YAgGa2Al [I-4m2, #119] was studied in DFT-r2SCAN, where its absorption of a small sphere in water (400 to 700 nm) equals 14 μm²/μm³ and its absorption of a small sphere in water (700 to 1350 nm) equals 4.8 μm²/μm³.
In2Ga4Sn3 [C2/m, #12] was studied in DFT-r2SCAN, where its absorption of a small sphere in water (400 to 700 nm) equals 4.8 μm²/μm³ and its absorption of a small sphere in water (700 to 1350 nm) equals 1.2 μm²/μm³.
Within DFT-r2SCAN, V6RuRh [Cmmm, #65] is found to have an absorption of a small sphere in water (400 to 700 nm) of 9.2 μm²/μm³ and an absorption of a small sphere in water (700 to 1350 nm) of 2.7 μm²/μm³.
La3Ag6In5 [Immm, #71] was studied in DFT-r2SCAN, where its absorption of a small sphere in water (400 to 700 nm) equals 21 μm²/μm³ and its absorption of a small sphere in water (700 to 1350 nm) equals 5.7 μm²/μm³.
Within DFT-r2SCAN, Ta3CAs [Cmcm, #63] is found to have an absorption of a small sphere in water (400 to 700 nm) of 14 μm²/μm³ and an absorption of a small sphere in water (700 to 1350 nm) of 4.7 μm²/μm³.
W2Al5 [P4/mbm, #127] was studied in DFT-r2SCAN, where its absorption of a small sphere in water (400 to 700 nm) equals 15 μm²/μm³ and its absorption of a small sphere in water (700 to 1350 nm) equals 4.9 μm²/μm³.
Within DFT-r2SCAN, Y2PdAl8 [P4/mmm, #123] is found to have an absorption of a small sphere in water (400 to 700 nm) of 10 μm²/μm³ and an absorption of a small sphere in water (700 to 1350 nm) of 5.2 μm²/μm³.
Within DFT-r2SCAN, MnAu2 [I4/mmm, #139] is found to have an absorption of a small sphere in water (400 to 700 nm) of 25 μm²/μm³ and an absorption of a small sphere in water (700 to 1350 nm) of 7.0 μm²/μm³.